Computed values

YNi2Sn in Fm-3m by r²SCAN -> bare conduction-electron plasma energy Ep 3.92 eV, lowest bulk plasmon energy 14.25 eV, −Re(ε)/Im(ε) at a wavelength of 633 nm 0.30, solar absorptance at zero transmittance 46 %, light transmittance τv of a 10 nm layer 37 %, avg. Im ε_inter for λ from 800 to 2500 nm 29
Ca2Cu3InGa4 in P-4m2 by r²SCAN -> volume 18.6 Å^3/atom
LaZnIn2 in Cmcm by r²SCAN -> average partial charge on lanthanum by Bader partitioning 1.33 e, average partial charge on zinc by Bader partitioning -0.39 e, average partial charge on indium by Bader partitioning -0.47 e
TbIrSi in Pnma by r²SCAN -> CIE 1976 lightness 70, a* -1, b* coordinate in CIELAB colour space -1, chroma (C*ab) 1
Heusler Co2TiAl in Fm-3m by r²SCAN -> bare conduction-electron plasma energy Ep 3.90 eV, lowest bulk plasmon energy 16.67 eV, solar absorptance at zero transmittance 50 %, light transmittance τv of a 10 nm layer 20 %, avg. Im ε_inter for λ from 800 to 2500 nm 10
Zr2CoGe2 in C2/m by r²SCAN -> magnetic moment 0.00 Bohr magnetons per atom
CsPbFe2Br8 in Cm by r2SCAN+U+rVV10 -> mh* along a 14 m_e, b-axis hole mass mh,b 20 m_e
LiAc(CO3)2 in C2/c by r²SCAN -> electron effective mass at 18° from the normal to the ab plane 1.9 m_e, electron mass parallel to the b-axis 3.5 m_e, electron effective mass along a direction 18° from [100] 4.0 m_e
Zr4ZnSnC2 in P-6m2 by r²SCAN -> minimum Zr–C interatomic distance 2.31 angstrom, minimum Zr–Zn interatomic distance 2.99 angstrom, minimum Zr–Sn interatomic distance 3.11 angstrom
SrMg2Zn3 in Cmcm by r²SCAN -> Drude plasma energy ħΩ_p 4.07 eV, vF,rms 5.99 ×10⁵ m/s, product of resistivity and mean free path 19.2 ×10⁻¹⁶ Ω m², lowest free-carrier plasma energy 3.76 eV, maximum Drude plasma frequency 4.31 eV, resistivity–mean free path product along the best axis 16.9 ×10⁻¹⁶ Ω m²
Y2BiRuO8 in Cmmm by r²SCAN -> minimum Ru–O interatomic distance 1.86 angstrom, minimum Bi–O interatomic distance 2.09 angstrom, minimum Y–O interatomic distance 2.17 angstrom
Li2NbVOs2Ge2 in P-4m2 by r²SCAN -> formation energy per atom -0.39 eV per atom
Cs3HI2 in P-3m1 by r2SCAN+rVV10 -> EFG tensor eigenvalue Vzz for H -0.032 ×10²¹ V/m², EFG asymmetry (H) 0.00, H quadrupolar coupling magnitude 0.0022 MHz, highest-frequency H NQR line 0.0017 MHz, EFG tensor eigenvalue Vzz for I 3.53 ×10²¹ V/m², EFG asymmetry (I) 0.00
CsAgF3 in I4/mmm by HSE06 -> computed direct band gap 1.31 eV
CaCu2GaF8 in C2/m by r²SCAN -> magnetization 0.076 T, spin polarisation at the Fermi level -100 %
VMnPd2 in P4/mmm by r²SCAN -> Drude plasma energy ħΩ_p 4.14 eV, vF,rms 3.72 ×10⁵ m/s, product of resistivity and mean free path 12.4 ×10⁻¹⁶ Ω m², lowest free-carrier plasma energy 4.02 eV, maximum Drude plasma frequency 4.38 eV, resistivity–mean free path product along the best axis 10.7 ×10⁻¹⁶ Ω m²
Ba(C2H2O4)(C2O4)·2H2O in C2/c by r2SCAN+rVV10 -> elastic stiffness constant C46 -3.4 GPa
YMgZn2 in P63/mmc by r²SCAN -> Drude plasma energy ħΩ_p 3.60 eV, vF,rms 5.92 ×10⁵ m/s, product of resistivity and mean free path 23.8 ×10⁻¹⁶ Ω m², lowest free-carrier plasma energy 2.88 eV, maximum Drude plasma frequency 4.72 eV, resistivity–mean free path product along the best axis 14.2 ×10⁻¹⁶ Ω m²
Au3GeBi2 in Imm2 by r²SCAN -> formation energy per atom 0.08 eV per atom
NH4Sc(NH3)F4 in C2 by r2SCAN+rVV10 shifted to the HSE06 gap -> threshold energy for direct absorption of 1 per micrometer 7.77 eV, computed absorption onset relative to the band gap 0.09 eV, threshold energy for direct absorption of 10 per micrometer 8.28 eV, coefficient of direct absorption for 589 nm light 0.00 per μm, photovoltaic efficiency limit of a 0.5 μm film from direct optical transitions 0.0 %
AcMgPtZn2 in Imm2 by r²SCAN -> absorptive part of the interband relative permittivity at 3 eV 9.1, absorptive part of the interband relative permittivity at 5 eV 4.2
K5OCl in C2/c by r2SCAN+rVV10 -> number of interstitial electrons per formula unit 0.59
C16H12N2OS in P-1 by r2SCAN+rVV10 -> EFG tensor eigenvalue Vzz for O -13.7 ×10²¹ V/m², EFG asymmetry (O) 0.45, O quadrupolar coupling magnitude 8.51 MHz, highest-frequency O NQR line 2.46 MHz, EFG tensor eigenvalue Vzz for S -23.8 ×10²¹ V/m², EFG asymmetry (S) 0.78
Ho2CrS4 in Pca21 by r²SCAN -> valence-band separation Ev1 − Ev2 within the VBM spin channel 0.00 eV
TaZn5 in Cmmm by r²SCAN -> absorption cross section per unit volume of a small sphere in water from 400 to 700 nm 11 μm²/μm³, absorption cross section per unit volume of a small sphere in water from 700 to 1350 nm 6.0 μm²/μm³
RbH3Te in Pnnm by r²SCAN -> closest H–H contact distance 0.75 angstrom, closest Te–Te contact distance 2.80 angstrom, minimum Rb–H interatomic distance 3.00 angstrom
K3Sr2PaS6 in C2/m by r2SCAN+SOC -> SOC-induced valence-band spin splitting 0.00 meV, coefficient α of the SOC-induced valence-band spin splitting 0.00 eV Å, CB spin splitting 0.00 meV, spin-splitting coefficient αCB 0.00 eV Å
Mg5Rh6Sn in Cmmm by r²SCAN -> bulk resistivity times mean free path along the axis where the product is largest 12.5 ×10⁻¹⁶ Ω m²
Hf3NbV8 in R3m by r²SCAN -> closest V–V contact distance 2.55 angstrom, minimum Hf–V interatomic distance 2.96 angstrom, minimum Nb–V interatomic distance 2.98 angstrom
CaSc2Ag3 in P4/mmm by r²SCAN -> EFG tensor eigenvalue Vzz for Ca -1.86 ×10²¹ V/m², EFG asymmetry (Ca) 0.00, Ca quadrupolar coupling magnitude 1.83 MHz, highest-frequency Ca NQR line 0.393 MHz, EFG tensor eigenvalue Vzz for Sc 0.63 ×10²¹ V/m², EFG asymmetry (Sc) 0.00
HfZrMoAu in P4mm by r²SCAN -> bulk resistivity times mean free path along the axis where the product is largest 10.9 ×10⁻¹⁶ Ω m²
VP4O12 in C2/c by r2SCAN+U -> θCW -1.1 K